* Ag₂CdSiS₄ (I4̄2m): r2SCANh electronic contribution to the dielectric constant 5.48, min ω_opt(Γ) 38 cm-1, max. Gamma-point phonon frequency (incl. LO/TO splitting) 543 cm-1
* K₄MnO₄ (P1̄): HSE06, on the structure from r2SCAN electronic contribution to the dielectric constant 2.80
* Mg3Nb2O8 (I41/a): DFT (r2SCAN) electronic contribution to the dielectric constant 4.02, min ω_opt(Γ) 58 cm-1, max. Gamma-point phonon frequency (incl. LO/TO splitting) 869 cm-1
* BaSmCuS3 (Cmcm): r2SCANh electronic contribution to the dielectric constant 5.75, min ω_opt(Γ) 56 cm-1, max. Gamma-point phonon frequency (incl. LO/TO splitting) 322 cm-1
* Zn3Ta2O8 (C2/c): hybrid DFT (HSE06) electronic contribution to the dielectric constant 3.84, min ω_opt(Γ) 72 cm-1, max. Gamma-point phonon frequency (incl. LO/TO splitting) 834 cm-1
* PbTaF₇ (P2₁/m): PBE0 electronic contribution to the dielectric constant 2.66, min ω_opt(Γ) 37 cm-1, max. Gamma-point phonon frequency (incl. LO/TO splitting) 664 cm-1
* Sb2O3 (Fd-3m): r2SCANh electronic contribution to the dielectric constant 3.91, min ω_opt(Γ) 65 cm-1, max. Gamma-point phonon frequency (incl. LO/TO splitting) 813 cm-1
* Li₄TeO₅ (P1̄): r2SCANh electronic contribution to the dielectric constant 3.10, min ω_opt(Γ) 82 cm-1, max. Gamma-point phonon frequency (incl. LO/TO splitting) 817 cm-1